the reaction Si(CH3)2(CHCH2)* → Si(CH3)(CHCH2)* + CH3* on Al/Cu-terminated θ-CuAl2(101) by optB88-vdW//rev-vdW-DF2 (remark: not checked against measurements; the surface itself rearranges) -> ΔE$_{rxn}$ (species adsorbed separately) 0.43 eV
adsorbate-free Cu(111), C atom (bonded to 3 H and C; C-C 1.52 Å; one of 2 alike) of intact adsorbed Ti(OiPr)4, adsorption density 0.67 nm⁻² by RPBE ΔSCF on r²SCAN+rVV10 geometries (remark: not checked against measurements; the hole is probably overscreened in this small cell; a charge-transfer final state, so the main line may lie higher) -> core-level C 1s binding-energy shift (relative to C bonded to 3 H and C in gaseous Ti(OiPr)4, after adding the adsorbate-free surface's work function) 0.85 eV
ordered In$_{0.5}$Al$_{0.5}$P (P$\bar{4}$m2, tetragonal), Ni at an interstitial site (Ni$_{i}$) by r²SCAN with HSE06 band edges (remark: a lower state may be missing; a further charge may be stable) -> minimum stable charge q$_{min}$ 0.00 e
the reactant complex of the gas-phase abstraction Ni(tmeda)Cl2 + Cl → Ni(CH3N(CH2)CH2CH2N(CH3)CH3)Cl2 + HCl, doublet; tmeda: tetramethylethylenediamine by ωB97X-D3(BJ) (remark: spin-contaminated) -> ΔS with respect to the free reactants at 298 K and 1 bar -150.9 J/(mol K), Ni–Cl distance for the extra bond between the two reactants 2.16 Å, Mayer bond order (MBO) of the additional Ni–Cl bond linking the reactants 0.91, Hirshfeld charge of the first reactant fragment 0.20 e, sum of atomic spin populations over the first reactant 1.10
ordered Hf$_{0.5}$Zr$_{0.5}$O$_2$ (Pc, monoclinic), Ta-N pair (TaHf–NO), polar orthorhombic phase, Hf and Zr in alternate (001) planes, charge +1, spin 1/2, on the O site with 2 Hf and 1 Zr at a mean 2.11 Å, about C1 symmetry, nucleus: O with 1 Ta at 2.07 Å, 1 Hf at 2.08 Å and 1 Zr at 2.20 Å, 2.64 Å from the atom with the most spin by DD-PBE0 on HSE06 geometries (remark: this charge is never the stable one) -> isotropic ¹⁷O hyperfine constant A$_{iso}$ -7.68 MHz, A$_{dip}$(¹⁷O) (A∥ = A$_{iso}$ + 2A_dip) -6.65 MHz, C$_Q$(¹⁷O) 1.84 MHz, net spin within the atom's Voronoi cell 0.037 electrons
reaction Rh(cod)(Cp)* → Rh(cyclo[CCHCHCHCH])(cod)* + H* on Rh(111) precovered with 7.6 O per nm², 1.57 nm² cell, cod: 1,5-cyclooctadiene by optB88-vdW//rev-vdW-DF2 (remark: the same calculation in rev-vdW-DF2 missed its lab check on clean surfaces' barriers; the layer has a lower arrangement that the search missed; the layer rearranges into a higher form than its reference, and a lower one may exist; the search may have missed a lower arrangement of the layer) -> E$_{TS}$(covered) − E$_{TS}$(clean), both relative to the gas phase 0.10 eV
adsorbate-free (111) surface of CoSi$_2$ with Si/Co/Si as its top three atomic layers, surface Si atom (bonded to 3 Co and 2 Si, and to I of the adsorbate; 0.1 Å below the adsorbate-free surface's top heavy atom; one of 2 alike) beside intact adsorbed SiI4, adsorption density 0.91 nm⁻² by r²SCAN on r²SCAN+rVV10 geometries (remark: at best metastable, as a reacted form is lower) -> ground-state QTAIM charge of Si 0.63 e, net Bader charge of the core-ionized silicon atom, core-hole charge included -0.33 e
dissociation of adsorbed HCOOH into adsorbed COOH and H on Ir(211) with 1.6 preadsorbed Cp ligands per nm², cell cross-section 1.82 nm^2 by optB88-vdW//rev-vdW-DF2 (remark: not checked against measurements) -> ΔE$_{rxn}$ (species adsorbed separately) -1.04 eV
surface-fluorinated monoclinic HfO$_2$(001) bearing 7.6 bridging fluorine atoms per square nanometer, C atom (in C2H5O; bonded to 3 H and C) of reacted Si(OEt)4 (split into C6H15O3Si (on Hf and O) and C2H5O (on Hf)), adsorption density 0.95 nm⁻² by PBEsol ΔSCF on r²SCAN+rVV10 geometries (remark: its lab check passed, but had no case like this; one of several forms of this termination; the surface is metastable, as it has a lower form; other products may be lower) -> binding energy E$_b$ of the carbon 1s level with respect to the vacuum level of the surface without adsorbates (calibrated to one measured line) 290.16 eV
free-standing ($\bar{1}$11) slab of monoclinic (P21/c) ZrO$_2$ with 6 cation layers, with 2 H2O taken up on each face, doped with 2 N for O and 1 O vacancy per 44 Å² cell, dopants in the middle layers by r²SCAN+rVV10 (remark: not checked against measurements) -> average bond-vector distortion on doping, cation layer 1 from the surface, two-face average 0.04 Å, average bond-vector distortion on doping, cation layer 2 from the surface, two-face average 0.08 Å, average bond-vector distortion on doping, cation layer 3 from the surface, two-face average 0.23 Å
the gas-phase reaction Hf(MeCp)2(CH3)2 + SiH(NH2)3 → HfH(MeCp)(CH3)2 + Si(NH2)3(cyclo[C(CH3)CHCHCHCH]), second reactant: a molecular model of a hydride on nitride; surface modeled: silicon nitride by transition-state theory with Eckart tunneling on r²SCAN-D4//ωB97X-D3(BJ) (remark: not checked against measurements; another of the model's groups binds in the highest saddle, which may lie too low) -> log10 of the high-pressure-limit rate constant (cm³ molecule⁻¹ s⁻¹) at 100 °C -38.5, log10 of the high-pressure-limit rate constant (cm³ molecule⁻¹ s⁻¹) at 200 °C -34.0, log10 of the high-pressure-limit rate constant (cm³ molecule⁻¹ s⁻¹) at 300 °C -31.0, log10 of the high-pressure-limit rate constant (cm³ molecule⁻¹ s⁻¹) at 400 °C -28.9
C54-TiSi$_2$(111) surface step SiH$_3$Cl(a) → SiH$_2$Cl(a) + H(a) (Si-terminated, 3.7 N(CH$_3$)$_2$/nm² preadsorbed), cell cross-section 1.36 nm^2 by optB88-vdW//rev-vdW-DF2 (remark: the same calculation in rev-vdW-DF2 missed its lab check on clean surfaces' barriers; the layer rearranges into a higher form than its reference, and a lower one may exist; no saddle, as the path falls straight to the products) -> maximum energy along the proposed path relative to the separately adsorbed products 0.42 eV
W diffusion along the coincidence interface of Ir(111) with Si-terminated 3C-SiC(111), matched at 4:3 surface cells, rotated by 30°, SiC strained by 1.9% and 1.9% by DFT (r2SCAN) (remark: this method missed its lab check; an idealized interface) -> relative energy of substitutional W, referenced to the most stable W state there 0.00 eV, energy difference between the substitutional W–vacancy pair on Ir sites and the most stable state of W there 1.24 eV
ordered ZnSe$_{0.25}$S$_{0.75}$ (P$\bar{4}$3m, cubic), Al atom occupying a Zn lattice site (AlZn), ordered alloy, under the most favorable growth conditions for the defect, Δμ_Al = -0.28 eV and Δμ_Zn = 0 eV relative to the elemental phases by r²SCAN with HSE06 band edges (remark: not checked against measurements) -> formation energy at the VBM for charge state +1 -1.79 eV, formation energy at the VBM for charge state -1 4.52 eV, formation energy (E$_F$ = E$_g$/2) -0.28 eV
carbon (C) (Fd$\bar{3}$m, cubic), substitutional Au atom (AuC), charge -1, spin 1, about C3v symmetry, nucleus: C with 4 C at 1.52 to 1.55 Å, 3.94 Å from the atom with the most spin, mean of 6 alike by hybrid DFT (HSE06) -> carbon-13 contact hyperfine coupling 18.2 MHz, anisotropic ¹³C HFC A$_{aniso}$ (A∥ = A$_{iso}$ + 2A_aniso) 1.81 MHz, net spin within the atom's Voronoi cell 0.030 electrons, s-orbital spin population in the atom's PAW sphere 0.005 electrons, p contribution to the site's PAW-sphere spin magnetisation 0.017 electrons
the reaction Al(C2H5)3I* → Al(C2H5)3* + I* on Al-terminated D023-ZrAl3(110) by optB88-vdW//rev-vdW-DF2 (remark: this method puts whole depositions too far uphill) -> ΔE$_{rxn}$ (species adsorbed separately) -0.39 eV
(101)-oriented alpha-cristobalite SiO$_2$ with 4.9 surface NH$_2$ sites per nm², band of the rock of NH2 bonded to Si (mixed with the motion of the slab's own bonds; 7 modes per cell) at the reacting site before the step N-H* + HfCl4 → N-HfCl3* + HCl, supercell cross-section 1.6 nm² by HSE06-D3(BJ) (remark: such values missed their lab check in r2SCAN+rVV10; one of several forms of this termination) -> intensity-weighted centroid of the harmonic frequencies 925 cm⁻¹
Mo (Im-3m), randomly placed Ir atoms on Mo sites, 3.0 per 100 lattice sites by DFT (PBEsol) -> RMS atomic displacement from lattice sites 0.03 Å, max. principal strain vs. ideal crystal of equal volume, any cell, ±2 % points 0.1 %
CH$_3$CCH* on Al-terminated NiAl(100) by rev-vdW-DF2 -> ΔZPVE on adsorption 0.03 eV, net charge of the adsorbed species by Bader analysis -2.32 e, adsorption-induced work function change at a coverage of one adsorbate per 1.0 nm² -0.03 eV, highest-frequency harmonic mode of the adsorbate 2967 cm⁻¹
melt-quenched amorphous InGaZnO$_4$ (quench rate 3 K/ps), O atom (neighbours Ga at 1.87 Å (which has 4 O), Zn at 2.09 Å (4 O), In at 2.15 Å (5 O), In at 2.27 Å (6 O); 2.25 Å from the defect) at an O vacancy (charge +2; the missing O was bonded to 2 In, 1 Ga and 1 Zn; nearest metals In at 2.0 Å, Zn at 2.1 Å, Ga at 2.3 Å, In at 2.8 Å and In at 2.8 Å), convolved with a 1 eV broadening function, energies calibrated on the observed peak of ZnO by LAK with a full core hole on r²SCAN geometries (remark: such values missed their lab check; a learned potential made the glass; includes a lasting rearrangement of the glass) -> rising-edge energy at 0.25 Mb in the O K-edge absorption spectrum 532.10 eV, center of gravity of the O K-edge absorption from 528 to 548 eV 538.42 eV, 1st peak energy in O K-XANES (of 2 peaks) 535.0 eV, E$_{peak}$ (O K-edge XAS, 2nd of 2 peaks) 538.5 eV
the gas-phase protolysis W(CH3)6 + HI → W(CH3)5I + CH4 by r²SCAN-D4//ωB97X-D3(BJ) (remark: the same calculation in ωB97M-V missed its lab check on activation energies) -> enthalpy of activation at 298 K (singlet pathway, from separated reactants) 32.5 kJ/mol
aqueous oxidation of the Si-B bond of SiH2(OH)-BH3⁻ (a cluster model of boron-doped silicon) by H2O2 with HCl, 3 extra waters included explicitly, relative to the preassociated etchant at 1 M, single-step oxidation path by ωB97M-V/C-PCM//B3LYP-D4 (remark: this method missed its lab check; another of the molecules may react from a side branch more easily; a lower path may exist) -> Gibbs free energy barrier at 25 °C (largest rise from the reactants or any preceding minimum, including off-path minima) 125.6 kJ/mol, log10 of the Eyring rate constant per bond (s⁻¹) at 25 °C and 1 M preassociated etchant -9.2
hydroxylated bixbyite In$_2$O$_3$(111) with 3.4 bridging OH per nm², etch step *In + *OH + HF(g) + NH3(g) → *In-F + H2O(g) + NH3(g) (HF turning OH into H2O, with NH3 as the proton's relay), supercell cross-section 1.78 nm² by r²SCAN+rVV10 (remark: not checked against measurements; a higher saddle may lie on the way; the barrier may be largely the molecule's release from another site; the saddle covers only a later part of the step) -> activation energy from the adsorbed state 0.19 eV, relative TS energy (separated reactants = 0) -1.82 eV
intermediate in the aqueous cleavage of the Si-Si bond of SiH3-SiH3 (a cluster model of silicon) by HF, 6 further explicit waters, etchant at 1 mol/L, associative path; at this point: adduct by ωB97M-V/SMD//B3LYP-D4 -> bond order (Wiberg) of the Si–Si linkage to the departing fragment 0.98, IAO charge on the central Si atom 0.58 e, net atomic charge of the leaving Si from IAO population analysis 0.33 e, Wiberg index of the Si–F bond just formed 0.28